Crystal  Case  Functional  Remark  Result
monolayer α-In2Se3-type Al2SSe2 whose planes run S, Al, Se, Al, Se from the bottom  the polar form is the one with its fourfold metal below, in a form with sixfold metals and the middle anion centred (AbCaB), on the polar form's lattice  r²SCAN  not checked against measurements  total-energy difference E − E(polar) 265.51 meV per 5-atom cell
monolayer In2Se2Te in the α-In2Se3 structure with atomic sequence Se–In–Te–In–Se from bottom to top  in a form with sixfold metals and the middle anion centred (AbCaB), on its own relaxed lattice  r²SCAN  not checked against measurements  total-energy difference E − E(polar) 39.68 meV per 5-atom cell
an α-In2Se3-type monolayer of In2S3  at +4% biaxial strain, in a form with sixfold metals and the middle anion off-centre, on the polar form's lattice  r²SCAN  not checked against measurements  total-energy difference E − E(polar) 119.81 meV per 5-atom cell
α-In2Se3-type monolayer of AlInS2Se with S-Al-Se-In-S stacking from the bottom  the polar form is the one with its fourfold metal below, in a form that is polar, but stacked as AbBaC, on the polar form's lattice  GGA-PBEsol  not checked against measurements  total-energy difference E − E(polar) -12.89 meV per 5-atom cell
an α-In2Se3-type monolayer of Ga2Se2Te (Se-Ga-Se-Ga-Te from the bottom)  the polar form is the one with its fourfold metal below, in a form with sixfold metals and the middle anion centred (AbCaB), on the polar form's lattice  r²SCAN  not checked against measurements; the gap closes away from the polar form, so it's sensitive to the k-mesh  total-energy difference E − E(polar) 597.98 meV per 5-atom cell
an α-In2Se3-type monolayer of Ga2SSe2 (S-Ga-Se-Ga-Se from the bottom)  the polar form is the one with its fourfold metal below, lowest form kept from a search in a 2×2 cell, on the polar form's lattice, space group Pm  r²SCAN+rVV10  not checked against measurements; only roughly relaxed, and may have returned to the polar or another known form  total-energy difference E − E(polar) 25.00 meV per 5-atom cell; magnitude of the electrostatic potential step across it 0.99 V; thickness between the outermost atomic planes 7.44 Å
monolayer Ga2S3 in the α-In2Se3 structure  in a form with both metals fourfold, on the polar form's lattice  r²SCAN  not checked against measurements  total-energy difference E − E(polar) 75.21 meV per 5-atom cell
monolayer Al2O3 in the α-In2Se3 structure  in a form with sixfold metals and the middle anion centred (AbCaB), on the polar form's lattice  r²SCAN+rVV10  not checked against measurements  total-energy difference E − E(polar) 22.94 meV per 5-atom cell